First-principles data

Within transition-state theory on HSE06-D3(BJ)//r2SCAN+rVV10, the reaction (O)2SiHCl* + H2O → (O)2SiH(OH)* + HCl (co-reactant's ligand exchange; following O-H* + SiHCl3 → O-SiHCl2* + HCl and then O-H* + O-SiHCl2* → (O)2SiHCl* + HCl; the grafted Si is bonded to two O of the surface) on OH-covered a-SiO2 with 4.1 OH sites per nm² (1.45 nm² cell) (remark: r2SCAN+rVV10 missed its lab check on barriers; one patch of a glass that a learned potential made; the saddle may be that of another motion) is found to have a log10 of the rate of crossing the barrier in s⁻¹ (from the gas at 1 Torr, per free site, 100 °C) of -4.3, a log10 of the rate of crossing the barrier in s⁻¹ (from the gas at 1 Torr, per free site, 200 °C) of -3.2, a log10 of the rate of crossing the barrier in s⁻¹ (from the gas at 1 Torr, per free site, 300 °C) of -2.5, a log10 of the rate of crossing the barrier in s⁻¹ (from the gas at 1 Torr, per free site, 400 °C) of -2.0, a log10 of the rate constant of crossing the barrier in s⁻¹ (from the adsorbed state, 100 °C) of -1.0 and a log10 of the rate constant of crossing the barrier in s⁻¹ (from the adsorbed state, 200 °C) of 1.4.